DFT (r2SCAN) run on Hf8Rh3Ag (P4/mmm, tetragonal) finished: silver electric field gradient (Vzz) = -6.46 ×10²¹ V/m², ηQ(Ag) = 0.00
DFT (r2SCAN) run on SrPtGeO6 (P-31c, trigonal) finished: strontium electric field gradient (Vzz) = -7.41 ×10²¹ V/m², ηQ(Sr) = 0.00, magnitude of the Sr quadrupole coupling constant = 54.6 MHz, highest nuclear quadrupole resonance frequency of strontium = 9.10 MHz, germanium electric field gradient (Vzz) = 2.34 ×10²¹ V/m², ηQ(Ge) = 0.00
r²SCAN+rVV10 run on Cs6I2Br3 (C2/m, monoclinic) finished: iodine electric field gradient (Vzz) = 1.09 ×10²¹ V/m², ηQ(I) = 0.03, magnitude of the I quadrupole coupling constant = 18.1 MHz, highest nuclear quadrupole resonance frequency of iodine = 5.43 MHz
DFT (r2SCAN) run on Sc4GaSnC2 (P-6m2, hexagonal) finished: carbon electric field gradient (Vzz) = 0.51 ×10²¹ V/m², ηQ(C) = 0.00
DFT (r2SCAN) run on VCoB2 (Pnma, orthorhombic) finished: vanadium electric field gradient (Vzz) = 2.12 ×10²¹ V/m², ηQ(V) = 0.25, magnitude of the V quadrupole coupling constant = 2.66 MHz, highest nuclear quadrupole resonance frequency of vanadium = 0.567 MHz, cobalt electric field gradient (Vzz) = 2.02 ×10²¹ V/m², ηQ(Co) = 0.17
DFT (r2SCAN) run on Ba2Pd6SnSi (C2/m, monoclinic) finished: silicon electric field gradient (Vzz) = -4.29 ×10²¹ V/m², ηQ(Si) = 0.29
DFT (r2SCAN) run on NiTi6N3 (P21/m) finished: nickel electric field gradient (Vzz) = 5.15 ×10²¹ V/m², ηQ(Ni) = 0.50, magnitude of the Ni quadrupole coupling constant = 20.2 MHz, highest nuclear quadrupole resonance frequency of nickel = 10.5 MHz
r²SCAN+rVV10 run on CoS (P4/nmm) finished: cobalt electric field gradient (Vzz) = -1.50 ×10²¹ V/m², ηQ(Co) = 0.00, magnitude of the Co quadrupole coupling constant = 15.3 MHz, highest nuclear quadrupole resonance frequency of cobalt = 3.27 MHz, sulfur electric field gradient (Vzz) = -2.45 ×10²¹ V/m², ηQ(S) = 0.00
r²SCAN+rVV10 run on CaI2·8H2O (P-1, triclinic) finished: calcium electric field gradient (Vzz) = -1.60 ×10²¹ V/m², ηQ(Ca) = 0.84, magnitude of the Ca quadrupole coupling constant = 1.58 MHz, highest nuclear quadrupole resonance frequency of calcium = 0.313 MHz
r²SCAN+rVV10 run on LuOBr (P4/nmm, tetragonal) finished: lutetium electric field gradient (Vzz) = 19.4 ×10²¹ V/m², ηQ(Lu) = 0.00, magnitude of the Lu quadrupole coupling constant = 1638 MHz, highest nuclear quadrupole resonance frequency of lutetium = 351 MHz, oxygen electric field gradient (Vzz) = 1.13 ×10²¹ V/m², ηQ(O) = 0.00
DFT (r2SCAN) run on Ba4Zr3TiO12 (P4/mmm, tetragonal) finished: titanium electric field gradient (Vzz) = -7.98 ×10²¹ V/m², ηQ(Ti) = 0.00, magnitude of the Ti quadrupole coupling constant = 47.7 MHz, highest nuclear quadrupole resonance frequency of titanium = 10.2 MHz
DFT (r2SCAN) run on PrPdP (P6_3/mmc, hexagonal) finished: phosphorus electric field gradient (Vzz) = -2.97 ×10²¹ V/m², ηQ(P) = 0.00
DFT (r2SCAN) run on AuCu3-type LuGa3 finished: lutetium electric field gradient (Vzz) = 0.00 ×10²¹ V/m², gallium electric field gradient (Vzz) = 7.53 ×10²¹ V/m², ηQ(Ga) = 0.00, magnitude of the Ga quadrupole coupling constant = 31.1 MHz, highest nuclear quadrupole resonance frequency of gallium = 15.6 MHz
r²SCAN+rVV10 run on CaLaPS (R3m, rhombohedral) finished: calcium electric field gradient (Vzz) = 0.149 ×10²¹ V/m², ηQ(Ca) = 0.00, magnitude of the Ca quadrupole coupling constant = 0.147 MHz, highest nuclear quadrupole resonance frequency of calcium = 0.032 MHz, lanthanum electric field gradient (Vzz) = 2.18 ×10²¹ V/m², ηQ(La) = 0.00
r²SCAN+U run on AgV2(PO4)3 (R-3c, rhombohedral) finished: phosphorus electric field gradient (Vzz) = 0.90 ×10²¹ V/m², ηQ(P) = 0.25
DFT (r2SCAN) run on Ag8CuF6 (P-1, triclinic) finished: copper electric field gradient (Vzz) = -20.8 ×10²¹ V/m², ηQ(Cu) = 0.03, magnitude of the Cu quadrupole coupling constant = 111 MHz, highest nuclear quadrupole resonance frequency of copper = 55.4 MHz